Simulation summary

| Crystal | Symmetry | Case | Theory | Remark | Result |
|---|---|---|---|---|---|
| V_O near the orthorhombic HfO2(100)/amorphous SiO2 interface | - | 0.3 Å into orthorhombic HfO2 from interface 2, site bonded to 2 Hf + 1 Si | r2SCAN meta-GGA | one site in one model; the same calculation in HSE06 missed its lab check | transition level above valence band of orthorhombic HfO2 (0/-1) 4.34 eV; transition level above valence band of orthorhombic HfO2 (-1/-2) 4.71 eV |
| Cu substituting for Mo at the coincidence interface of tetragonal MoSi2(110) with Ti(0001) | - | Γ = 1/0.71 atoms/nm², 4:9 interface supercell, twisted by 0.1°, Ti lattice strained 2.8% and 2.5% | r2SCAN meta-GGA | this method missed its lab check; an idealized interface, with no sites tried inside the Ti; the conductor would break within itself first | Rice-Wang change in the work of separation per solute atom (negative if embrittling) (solute on the Ti fracture surface) 1.25 eV; change in the work of separation per area (solute on the Ti fracture surface) 0.28 J/m² |
| single adatom of Co on Ru(0001) with one quarter of its top-layer sites taken by Ag | - | - | transition-state theory on r2SCAN+rVV10 with PBEsol's prefactor | not checked against measurements; the slab's magnetism may be an artefact; the added element's arrangement is assumed | rate per path of hopping in the easiest direction (25 °C) 1.0 s⁻¹; rate per path of hopping in the easiest direction (100 °C) 350 s⁻¹; rate per path of hopping in the easiest direction (250 °C) 280000 s⁻¹; rate per path of hopping in the easiest direction (400 °C) 1.1e+07 s⁻¹ |
| ZnTe | F-43m | Rh on Zn's site | HSE06 hybrid DFT | a charge may not be stable | highest stable charge 1 e |
| tungsten monocarbide | P-6m2, #187 | In impurity, Δμ_i ≤ 0 and vacancy E_f ≥ 0 as the only bounds on the rich limits, no limits from other compounds | RPBE on r2SCAN geometries | the same calculation in r2SCAN missed its lab check; this route is in doubt | equilibrium activation energy of diffusion by C vacancies, from its most stable site (W-rich) 9.07 eV; equilibrium activation energy of diffusion by C vacancies, from its most stable site (C-rich) 10.28 eV |
| elemental silver | Fm-3m, #225 | Mo_Ag–Va_Ag pair, lowest-energy state along the hop path | DFT (PBEsol) | a rival form or path lies close; this method missed its lab check | relaxation volume -5.1 Å³ |
| Si2H6* → SiH3SiH2* + H* over Si-terminated NiSi2(111) in the presence of 7.8 CO per nm² | - | slab area 1.15 × 10⁻¹⁴ cm² per cell | rev-vdW-DF2 | this method missed its lab check on clean surfaces' barriers; the surface itself rearranges; the layer rearranges into a lower form than its reference; the layer has a lower arrangement that the search missed; counts from the reactant's rearranged layer; the top may be too high, as its layer is in a higher form than the reactant's; the layer is metastable; only an estimate, as no saddle converged | activation barrier from the adsorbed reactant 0.60 eV |
| Si–H bond cleavage in the silicon cluster model Si(SiH3)2F-H by NH2O⁻ in aqueous solution | - | 3 additional explicit water molecules, 1 M etchant, associative mechanism | ωB97M-V/SMD//B3LYP-D4 | this method missed its lab check | Gibbs energy barrier at 25 °C (largest rise from the reactants or any minimum reached first, even off the path) 77.2 kJ/mol; log10 of the Eyring rate per bond in s⁻¹ (25 °C, 1 mol/L of etchant) -0.7; log10 of the second-order Eyring rate constant per bond in L mol⁻¹ s⁻¹ (25 °C, dilute limit) 7.4 |
| In-for-As substitution near the interface of HfO2 with In-terminated InAs(001) | - | 1.1 Å into the InAs from interface 2, the lower cation-terminated (001) face of InAs against HfO2, at a site bonded to 4 In | TASK | one site in one model; one charge is only metastable; includes a wider rearrangement of the stack; not converged with the cell's size; the same calculation in HSE06 missed its lab check | transition level above valence band of InAs (+4/+3) 0.67 eV; transition level above valence band of InAs (+3/+2) -0.14 eV |
| bixbyite In2O3 | Ia-3 | Ga on In's site next to Ga on In's site, in its lowest form at each charge | HSE06 hybrid DFT | the pair may not be bound; not checked against measurements | change in formation energy at a hydrostatic volume change of -1.5% (charge 0) -266 meV; change in formation energy at a hydrostatic volume change of +1.5% (charge 0) 252 meV; change in formation energy at -2% biaxial strain in the (001) plane in the most favourable orientation (charge 0) -389 meV; change in formation energy at +2% biaxial strain in the (001) plane in the most favourable orientation (charge 0) 327 meV; change in formation energy at -1% strain under uniaxial stress along [110] in the most favourable orientation (charge 0) -83 meV; change in formation energy at +1% strain under uniaxial stress along [110] in the most favourable orientation (charge 0) 30 meV |
| ordered In0.25Al0.75P | P-43m, #215 | point defect Be_Al, ordered phase of the alloy, optimal growth conditions for incorporation, chemical potentials of -0.23 eV (Be) and -1.01 eV (Al) relative to their elemental references | r2SCAN with HSE06 band edges | not checked against measurements | formation energy with Fermi level at valence band top (charge +1) 1.52 eV; formation energy with Fermi level at valence band top (charge 0) 1.37 eV; formation energy with Fermi level at valence band top (charge -1) 1.54 eV; formation energy with Fermi level in mid gap 0.34 eV |
| gaseous C2H3Cl | - | name: chloroethylene | binary-encounter-Bethe (BEB) theory on G0W0 levels//ωB97X-D3(BJ) | this method missed its lab check | peak total electron-impact ionization cross section 8.47 Å² |